| Formula | Space group | System | Theory | Remark | Result |
|---|---|---|---|---|---|
| orthorhombic Zr3GeO8 | Fmm2, #42 | - | HSE | - | computed widest gap in the density of states around EF 5.767 eV; computed energy gap between occupied and unoccupied states 5.767 eV |
| Nb3Ir | Pm-3n | - | HSE | - | density of states N(E) averaged over approximately EF ± 0.4 eV 0.501 states/eV per atom |
| MoVPt2Se8 | P2 | - | r2SCAN+rVV10 | doubtful | mean interatomic distance between platinum and its 6 nearest neighbouring atoms 2.522 Å |
| monoclinic ordered MoS0.5Se1.25Te0.25 | Pm, #6 | - | vdW-DF3-opt2 | - | computed widest gap in the density of states around EF 0.636 eV; computed energy gap between occupied and unoccupied states 0.636 eV |
| Ti4RuFe3 | P4/mmm | (110) surface, 6.3 Å film | SevenNet-0 (machine-learned potential) | - | surface formation energy 1.92 J/m2 |
| monoclinic La3In2Ga2 | C2/m, #12 | - | r2SCAN+SOC | doubtful: it includes the strain energy of another functional's geometry | formation energy from the elements -0.69 eV atom⁻¹ |
| cubic K2NiF6 | Fm-3m, #225 | - | mTASK | - | computed widest gap in the density of states around EF 3.013 eV; computed energy gap between occupied and unoccupied states 3.013 eV |
| orthorhombic Sr5InGe2 | Fmmm, #69 | neutral Ge-on-In antisite (Ge_In), 32-atom supercell, referenced to the pure elements | r²SCAN | - | ΔEf -0.41 eV |